Computed values

crystal & space group & system & theory & remark & result \\
\hline
InCl2⁺ + hmds + 2 e⁻ channel of gas-phase electron-impact ionization of InCl2(hmds) & - & hmds: bis(trimethylsilyl)amido & r²SCAN-D4//ωB97X-D3(BJ) & not checked against measurements & thermochemical threshold Eth(0 K) 11.30 eV \\
gallium vacancy in the vicinity of the interface between a pseudomorphic Al0.5Ga0.5N layer and GaN(0001) & - & d = 1.0 Å from interface 1 into GaN, (0001) Ga-face of GaN abutting Al0.5Ga0.5N, NN: 4 N & HSE06 & one site in one model; this method missed its lab check & a_iso (14N, atom with the most spin, q = -1) 18.8 MHz \\
SiO2 & - & O PKA, α-quartz structure, PKA coordinated by 2 Si, 180-atom supercell, T = 0 K, recoil direction ~3° from [10-10] and 28° from the direction to a bonded neighbor, impact parameter 0.8 Å to the Si atom 1.4 Å ahead, single trajectory at a PKA energy of 35.7 eV & r²SCAN molecular dynamics & - & E_kin of the PKA at 2.71 fs 26.40 eV; E_kin of the PKA at 3.83 fs 18.80 eV; E_kin of the PKA at 5.74 fs 16.17 eV; E_kin of the PKA at 8.84 fs 16.31 eV; E_kin of the PKA at 12.82 fs 11.90 eV; E_kin of the PKA at 18.37 fs 7.92 eV \\
adsorbate-free Cu (110) facet & - & surface Cu atom (bonded to 7 Cu, and to Zn of the adsorbate; level with the adsorbate-free surface's top heavy atom; one of 4 alike) beside the adsorbed product of the step ZnEt2 → ZnEt* + Et*, coverage 0.93 × 10¹⁴ cm⁻² & PBEsol ΔSCF on r²SCAN+rVV10 geometries & its lab check passed, but had no case like this; the product may have lower forms & Cu 2p3/2 binding energy (referenced to the Fermi level, calibrated to one measured line) 932.53 eV; copper 2p3/2 core-electron binding energy shift (ΔCEBE) from the same level in the substrate -0.28 eV \\
alpha-Al2O3 & R-3c & Ca on Al's site next to Zr on Al's site, charge -1, spin 1/2, about C3 symmetry, nucleus: O with 4 Al at 1.86 to 1.98 Å, 3.42 Å from the atom with the most spin, mean of 3 alike & HSE06 & - & oxygen-17 hyperfine interaction tensor eigenvalue closest to zero -3.68 MHz; ¹⁷O principal hyperfine coupling constant (middle by magnitude) -3.72 MHz; ¹⁷O A-tensor eigenvalue of largest magnitude -5.81 MHz; core-polarization contribution to the ¹⁷O isotropic hyperfine coupling constant 0.29 MHz \\
Co on the Al site at the coincidence interface between IrAl(110) and O-terminated α-quartz SiO2(0001) & - & solute substitution for Al at a distance of 1.0 Å from the interface plane, one solute per 1.27 nm², 10:6 surface-cell coincidence, 0° rotation, strain on SiO2 1.4% and -0.6% & r²SCAN & not checked against measurements; an idealized interface, with no sites tried inside the SiO2; the partner has distorted; the host has moments that may be an artifact & energy change on moving the solute from a substitutional site in bulk IrAl to the segregation site 1.07 eV \\
a-In-Zn-O (cation ratio In:Zn = 1:2) & - & O atom (bonded to 1 In and 3 Zn; 3.31 Å from the defect) at an O vacancy holding one H (charge +1; as H on metal; the missing O was bonded to 2 In and 2 Zn; nearest metals Zn at 1.9 Å, In at 2.3 Å, Zn at 2.6 Å, In at 2.7 Å and Zn at 3.1 Å) & r²SCAN & not checked against measurements; a learned potential made the glass; without the cell's charged background, about 0.2 eV higher per unit of positive charge; with the core hole its sign may differ & initial-state O 1s binding energy relative to the average for oxygen in the defect-free film 0.04 eV; initial-state contribution to the O 1s binding energy shift, referenced to the same atom with no defect present 0.03 eV \\
the reaction Al(C2H5)3* → Al(C2H5)2* + C2H5* on Al-terminated γ-TiAl(110) precovered with 6.6 I per nm² & - & 1.37 nm² cell & harmonic transition-state theory on optB88-vdW//rev-vdW-DF2 & the same calculation in rev-vdW-DF2 missed its lab check on clean surfaces' barriers; the surface itself rearranges; may include a further rebuilding of the surface; only an estimate, as no saddle converged; may be too fast, as any rise to the separated fragments isn't counted & log10 kf(200 °C) in s⁻¹ -5.5; log10 kf(300 °C) in s⁻¹ -2.7; log10 kf(400 °C) in s⁻¹ -0.7; log10(sr) at 300 °C, with sr the reactive sticking coefficient without blocking by the layer -12.7 \\